Computed values

gas-phase protolysis Pt(MeCp)(CH3)3 + HCl → Pt(MeCp)(CH3)2Cl + CH4 by PBE0-D3(BJ)//ωB97X-D3(BJ) (remark: the same calculation in ωB97M-V missed its lab check on transition metals' reaction enthalpies) → enthalpy change of the reaction at 298 K -76.7 kJ/mol
gas-phase reaction CH2CHNH2 → CH2CHNH + H by optB88-vdW//PBE0-D3(BJ) → reaction enthalpy ΔrH at T = 298 K 362.0 kJ/mol
gas-phase reaction CH3NHCH2CH2N(CH3)CH3 → CH3N(CH2)CH3 + CH3NHCH2 by RPBE//PBE0-D3(BJ) (remark: not checked against measurements) → reaction enthalpy ΔrH at T = 298 K 235.7 kJ/mol
gas-phase reaction Nb(OMe)5 → NbH(OMe)4 + HCHO by CCSD(T)//PBE0-D3(BJ) (remark: not checked against measurements) → reaction enthalpy ΔHr at T = 298 K 203.9 kJ/mol
gas-phase reaction Bi(iPr)3 → BiH(iPr)2 + propene by PBE0-D3(BJ) (remark: not checked against measurements) → reaction enthalpy ΔHr at T = 298 K 100.4 kJ/mol, reaction entropy at 298 K and 1 bar 182 J/(mol K)
gas-phase reaction HfCpCl3 + SiH3NHSiH3 → Hf(N(SiH3)2)CpCl2 + HCl, second reactant: a molecular model of an imide bridge; surface modeled: silicon nitride by r2SCAN-D4//ωB97X-D3(BJ) (remark: not checked against measurements) → enthalpy change of the reaction at 298 K 69.3 kJ/mol
gas-phase reaction in which the acetylacetonate complex Rh(acac)(CO) oxidatively adds SiH₂Cl₂ to afford RhH(SiHCl₂)(acac)(CO), acac: acetylacetonate by ωB97M-V//ωB97X-D3(BJ) (remark: this method missed its lab check on transition metals' reaction enthalpies) → enthalpy change of the reaction at 298 K -177.5 kJ/mol, molar Gibbs energy change on reaction at 100 °C and a pressure of 1 bar -111.2 kJ/mol, molar Gibbs energy change on reaction at 200 °C and a pressure of 1 bar -92.6 kJ/mol, molar Gibbs energy change on reaction at 300 °C and a pressure of 1 bar -74.1 kJ/mol, molar Gibbs energy change on reaction at 400 °C and a pressure of 1 bar -55.7 kJ/mol
the gas-phase reaction Li(OEt) → Li(OH) + C2H4 by ωB97M(2)//PBE0-D3(BJ) (remark: not checked against measurements) → reaction enthalpy ΔHr at T = 298 K 58.3 kJ/mol
gas-phase reaction Mo(C6H6)(CO)3 → Mo(CO)3 + C6H6 by RPBE//PBE0-D3(BJ) (remark: not checked against measurements) → reaction enthalpy ΔrH at T = 298 K 171.9 kJ/mol
gas-phase reaction Nb(CH3O)5 → Nb(CH3O)4 + CH3O by ωB97M(2)//PBE0-D3(BJ) (remark: not checked against measurements) → reaction enthalpy ΔrH at T = 298 K 385.5 kJ/mol
the gas-phase abstraction SiH2(CH3)2 + OH → SiH(CH3)2 + H2O by PW6B95-D3(BJ)//ωB97X-D3(BJ) → enthalpy change of the reaction at 298 K -100.3 kJ/mol
vapor-phase abstraction reaction between CuI and CH₃ that yields a free Cu atom and CH₃I by PBE0-D3(BJ)//ωB97X-D3(BJ) (remark: the same calculation in ωB97M-V missed its lab check on transition metals' reaction enthalpies) → enthalpy change of the reaction at 298 K 30.4 kJ/mol
gas-phase ligand-exchange reaction MoBr₄ + BH₃ → MoHBr₃ + BH₂Br by r2SCAN-D4//ωB97X-D3(BJ) (remark: not checked against measurements) → enthalpy change of the reaction at 298 K 32.5 kJ/mol
insertion reaction BBr₃ + SiCl₂ → BBr₂SiBrCl₂ in the gas phase by CCSD(T)//ωB97X-D3(BJ) → enthalpy change of the reaction at 298 K -156.3 kJ/mol
the gas-phase reaction Mo(N(CH3)2)4 → Mo(N(CH3)2)3 + N(CH3)2 by ωB97M(2)//PBE0-D3(BJ) (remark: not checked against measurements) → reaction enthalpy ΔrH at T = 298 K 315.9 kJ/mol
gas-phase reaction WHCl4 → WCl3 + HCl by CCSD(T)//PBE0-D3(BJ) (remark: not checked against measurements) → reaction enthalpy ΔHr at T = 298 K 121.3 kJ/mol
the gas-phase reaction SiI3N(CH3)2 → SiI3NCH3 + CH3 by PBE0-D3(BJ) (remark: not checked against measurements; a structure keeps a stray imaginary mode) → reaction enthalpy ΔrH at T = 298 K 347.2 kJ/mol, reaction entropy at 298 K and 1 bar 179 J/(mol K)
TiCl₄ + Al(N(CH₃)₂)3 → Ti(N(CH₃)₂)Cl₃ + Al(N(CH₃)₂)2Cl (ligand exchange, gas phase) by PW6B95-D3(BJ)//ωB97X-D3(BJ) (remark: not checked against measurements) → enthalpy change of the reaction at 298 K -53.4 kJ/mol
gas-phase reaction Al(CH3)3 + B(OH)(OSiH3)2 → Al(OB(OSiH3)2)(CH3)2 + CH4, second reactant: a molecular model of boron's hydroxyl; surface modeled: silica by PBE0-D3(BJ)//ωB97X-D3(BJ) (remark: not checked against measurements; the new group bends back onto the metal, which a surface may not allow) → enthalpy change of the reaction at 298 K -157.8 kJ/mol
gas-phase reaction CHCCHCCF2 → CHCCCCF2 + H by CCSD(T)//PBE0-D3(BJ) → reaction enthalpy ΔrH at T = 298 K 347.4 kJ/mol
the gas-phase reaction Al(CH3CH(CH3)O)(CH3)2 + Si(OOH)(OSiH3)3 → Al(OOSi(OSiH3)3)(CH3)2 + CH3CH(CH3)OH, second reactant: a molecular model of a hydroperoxide; surface modeled: silica by PBE0-D3(BJ)//ωB97X-D3(BJ) (remark: not checked against measurements; the new group bends back onto the metal, which a surface may not allow) → enthalpy change of the reaction at 298 K -46.8 kJ/mol
gas-phase reaction NbCl4 → NbCl3 + Cl by RPBE//PBE0-D3(BJ) (remark: not checked against measurements) → reaction enthalpy ΔrH at T = 298 K 390.4 kJ/mol
gas-phase reaction Ir(thd)(CO)2 + NH3 → Ir(NH2)(CO)2 + Hthd, thd: 2,2,6,6-tetramethyl-3,5-heptanedionato by PBE0-D3(BJ) (remark: not checked against measurements) → reaction enthalpy ΔHr at T = 298 K 125.6 kJ/mol, reaction entropy at 298 K and 1 bar 51 J/(mol K)
gas-phase ligand-exchange reaction MoF₅ + AlCl₃ → MoClF₄ + AlCl₂F by r2SCAN-D4//ωB97X-D3(BJ) (remark: not checked against measurements) → enthalpy change of the reaction at 298 K -27.0 kJ/mol